With LAK, we obtain for cubic ZrCuF₆ (remark: doubtful: the average over energy may be far from the value at the Fermi level itself, and can even change the other way) a density of states within about 0.2 eV of the Fermi energy of 0.544 states/eV per atom. Calculations on monoclinic PdPt₄ [C2/m, No. 12] (at p = 4 GPa) with vdW-DF-cx yield a density of states within about 0.2 eV of the Fermi energy of 1.801 states/eV per atom. With r2SCAN+rVV10, we obtain for trigonal Ta₂MoSe₄Te₂ [P3m1, No. 156] (under biaxial strain of +3% in the (0001) plane) a density of states within about 0.2 eV of the Fermi energy of 0.688 states/eV per atom, a total energy per atom referenced to zero strain of 24.75 meV atom⁻¹ and a ⟨σ∥⟩ (tension positive) of 5.143 GPa. With GGA-PBEsol, we obtain for orthorhombic Ti₅C₂N₃ [Immm, No. 71] (under biaxial strain of -3% in the (001) plane) a density of states within about 0.2 eV of the Fermi energy of 0.337 states/eV per atom, a total energy per atom referenced to zero strain of 35.74 meV atom⁻¹ and a ⟨σ∥⟩ (tension positive) of -20.85 GPa. With HSE12s, we obtain for orthorhombic CrMoAs₂ [Pmc2₁, No. 26] (at p = 4 GPa) a density of states within about 0.2 eV of the Fermi energy of 0.386 states/eV per atom. Calculations on Ti [Im-3m] with r2SCAN+SOC yield a density of states within about 0.2 eV of the Fermi energy of 2.212 states/eV per atom and a ⟨vF⟩ of 2.963 10⁵ m/s. Calculations on MnCu2B4 [Immm] with HSE06 yield a density of states within about 0.2 eV of the Fermi energy of 0.153 states/eV per atom, a spin polarisation near the Fermi level of 24.19 % and a maximum site-projected spin moment of 3.130 μB. In experiments on unstrained MnTe2 (pyrite, Pa-3), the ordered moment is 5 μB (for Mn). With LDA, we obtain for rhombohedral manganese ditelluride (MnTe₂) [R3̄m, No. 166] (under biaxial strain of -2.4% in the (0001) plane) a density of states within about 0.2 eV of the Fermi energy of 0.724 states/eV per atom, a spin polarisation near the Fermi level of -24.05 % and a maximum site-projected spin moment of 2.708 μB. With AM05, we obtain for trigonal CV₂ [P3̄m1, No. 164] (under biaxial strain of +1% in the (112̄0) plane) a density of states within about 0.2 eV of the Fermi energy of 0.521 states/eV per atom and a ⟨vF⟩ of 2.108 10⁵ m/s. With vdW-DF-cx, we obtain for cubic MgZrPdZn [F4̄3m, No. 216] a density of states within about 0.2 eV of the Fermi energy of 0.498 states/eV per atom and a ⟨vF⟩ of 3.887 10⁵ m/s. With r²SCAN, we obtain for tetragonal La₂Pd₂In [P4/mbm, No. 127] (remark: doubtful) a density of states within about 0.2 eV of the Fermi energy of 0.529 states/eV per atom. Calculations on MnCr3Ga4 [P4/mmm] with vdW-DF-cx+SOC yield a density of states within about 0.2 eV of the Fermi energy of 0.665 states/eV per atom, a maximum site-projected spin moment of 2.499 μB and a maximum absolute local orbital moment of 0.043 μB. Calculations on tetragonal SrNbPSe₂ [P4/mmm, No. 123] with GGA-PBEsol (remark: doubtful) yield a density of states within about 0.2 eV of the Fermi energy of 0.381 states/eV per atom. With AM05, we obtain for Au4Sn [I4/m] a density of states within about 0.2 eV of the Fermi energy of 0.312 states/eV per atom. Calculations on TiTa2Mo5 [I4/mmm] (+1.6% uniaxial strain along [110]) with HSE06 yield a density of states within about 0.2 eV of the Fermi energy of 0.607 states/eV per atom. Calculations on orthorhombic MnFeCo₂Ni₄ [Pmm2, No. 25] with r²SCAN yield a density of states within about 0.2 eV of the Fermi energy of 0.589 states/eV per atom, a spin polarisation near the Fermi level of -50.69 % and a maximum site-projected spin moment of 3.616 μB. With GGA-PBEsol, we obtain for orthorhombic Co₂Pd₂Cu₃ [Imm2, No. 44] (uniaxial strain ∥ [100]: +1%) a density of states within about 0.2 eV of the Fermi energy of 1.047 states/eV per atom, a spin polarisation near the Fermi level of -69.83 %, a maximum site-projected spin moment of 1.837 μB, a total energy per atom referenced to zero strain of 0.758 meV atom⁻¹ and an axial stress under uniaxial loading (tensile positive) of 1.936 GPa. With LDA, we obtain for MnPd4In5 [P4/mmm] a density of states within about 0.2 eV of the Fermi energy of 0.414 states/eV per atom, a spin polarisation near the Fermi level of -13.41 % and a maximum site-projected spin moment of 3.108 μB. With LDA, we obtain for monoclinic BaSrCdLaTe₄ [P2/m, No. 10] a density of states within about 0.2 eV of the Fermi energy of 0.511 states/eV per atom. With PBEsol+SOC, we obtain for tetragonal Fe₆Ga₂N [P4/mmm, No. 123] (under biaxial strain of +2.4% in the (001) plane) a density of states within about 0.2 eV of the Fermi energy of 0.822 states/eV per atom, a maximum site-projected spin moment of 2.174 μB and a maximum absolute local orbital moment of 0.051 μB. With SCAN, we obtain for YZrPt6 [P4/mmm] a density of states within about 0.2 eV of the Fermi energy of 0.491 states/eV per atom. With HSE06, we obtain for monoclinic Mo₂As₃ [C2/m, No. 12] ((001)-plane biaxial strain: +1.6%, cell clamped out of plane) a density of states within about 0.2 eV of the Fermi energy of 0.284 states/eV per atom. With HSE06, we obtain for orthorhombic NiAg₄ [Immm, No. 71] (in the unit cell of AuAg₄) a density of states within about 0.2 eV of the Fermi energy of 0.331 states/eV per atom. Calculations on cubic CrRh₃ [Pm3̄m, No. 221] ((001)-plane biaxial strain: +2%, cell clamped out of plane) with LDA yield a density of states within about 0.2 eV of the Fermi energy of 0.951 states/eV per atom, a ⟨vF⟩ of 4.763 10⁵ m/s, a spin polarisation near the Fermi level of 39.44 %, a maximum site-projected spin moment of 1.483 μB, a MCA energy (positive for easy-axis anisotropy) of -0.006 meV atom⁻¹ and a uniaxial magnetocrystalline anisotropy constant Ku (positive for easy axis) of -0.078 MJ/m³.